First-principles data

Pd7In5 (space group C2/m) / DFT (r2SCAN) / resistivity times mean free path along worst axis: 15.8 ×10⁻¹⁶ Ω m²
Lu2CrH6 (space group Fm-3m) / hybrid DFT (HSE06) / computed band gap: 1.6 eV
Y3Ni7B2 (space group P63/mmc) / DFT (r2SCAN) / permittivity at 633 nm (ε1): -4.2 / permittivity at 633 nm (ε2): 20
VMn2B4 (space group Immm) / DFT (r2SCAN) / magnetic moment: 0.7 μB per atom
Rb2Tb2NpS6 (space group C2/m) / r2SCAN+rVV10 / hole mass (along b): 3.0 m_e / hole mass (along a): 8.2 m_e
Sc4SeBr6 (space group Pbam) / r2SCAN+rVV10 / volume: 28 Å³ per atom
rubidium hydrogen selenate (space group P1) / DFT (r2SCAN) / elastic constant (C44): 5.7 GPa / elastic constant (C55): 17.5 GPa / elastic constant (C66): 6.5 GPa / elastic constant (C14): -0.1 GPa / elastic constant (C15): -2.1 GPa / elastic constant (C16): -0.6 GPa
ScCoNi2Ga4 (space group R-3m) / DFT (r2SCAN) / states at the Fermi level per eV per atom of its element (Sc 3d): 0.70 / states at the Fermi level per eV per atom of its element (Co 3d): 0.44 / states at the Fermi level per eV per atom of its element (Ni 3d): 0.34 / states at the Fermi level per eV per atom of its element (Ga 4s): 0.020 / states at the Fermi level per eV per atom of its element (Ga 4p): 0.23
Na2Cu2US4 (space group C2/m) / DFT (r2SCAN) / volume: 20 Å³ per atom
Rb3CoF6 (space group C2/m) / r2SCAN+U / energy above hull: 0.0 meV/atom / density: 3.91 g/cm³
Na2PaNpO6 (space group P21/c) / DFT (r2SCAN) / hole mass (along b): 4.8 m_e / hole mass (at 25° from the normal to the bc plane): 6.0 m_e / hole mass (at 5° from [10−1]): 40 m_e
Zr3PdAl3Si2 (space group P-62m) / DFT (r2SCAN) / interband ε2 (0.5 eV): 45 / interband ε2 (0.75 eV): 35 / interband ε2 (1 eV): 33 / interband ε2 (1.25 eV): 28 / interband ε2 (1.5 eV): 23 / interband ε2 (2 eV): 24
LaY2Pd2 (space group P4/mbm) / DFT (r2SCAN) / electrons per atom (filled shells, Pd 4d): 9.3 / band centre from the Fermi level (filled shells, Pd 4d): -3.48 eV
Cs2SnS3 (space group C2/m) / r2SCAN + SOC / valence spin splitting: 0.00 meV / valence spin splitting coefficient α: 0.00 eV Å / conduction spin splitting: 0.00 meV / conduction spin splitting coefficient α: 0.00 eV Å
RbLi6BiO6 (space group R-3m) / r2SCAN shifted to the HSE06 gap / refractive index at 589 nm (across c): 1.91 / refractive index at 589 nm (along c): 1.87
YIrF6 (space group R-3) / DFT (r2SCAN) / elastic constant (C15): -0.9 GPa
NbPdPt6 (space group Fmmm) / DFT (r2SCAN) / reflectance (450 nm): 65 % / reflectance (550 nm): 65 % / reflectance (633 nm): 68 % / reflectance (650 nm): 69 %
C14H14MnN10 (space group P2_1/c) / r2SCAN+rVV10 / hole mass (along b): 10 m_e / hole mass (at 21° from the normal to the ab plane): 32 m_e
Ba4In2P (space group I4/mmm) / DFT (r2SCAN) / computed band gap: 0.0 eV
RhPt3Sn4 (space group P2/m) / DFT (r2SCAN) / elastic constant (C11): 296 GPa / elastic constant (C12): 95.2 GPa / elastic constant (C13): 94.7 GPa / elastic constant (C22): 187 GPa / elastic constant (C23): 136 GPa / elastic constant (C33): 186 GPa
LaNiPdGa2 (space group P4/nmm) / DFT (r2SCAN) / volume: 19 Å³ per atom
C10H12I2N2 (space group P-1) / r2SCAN+rVV10 / electron mass (at 7° from a): 3.1 m_e / electron mass (at 15° from b): 7.4 m_e / electron mass (at 2° from the normal to the ab plane): 26 m_e
Y2RuPtAl4 (space group Amm2) / DFT (r2SCAN) / field gradient Vzz (Ru): 5.76 ×10²¹ V/m² / field gradient's asymmetry (Ru): 0.77 / quadrupole coupling size (Ru): 64.1 MHz / highest NQR line (Ru): 17.6 MHz
Ni5Pt6Sn (space group Immm) / DFT (r2SCAN) / electrons per atom (filled shells, Sn 5p): 2.8 / band centre from the Fermi level (filled shells, Sn 5p): -5.08 eV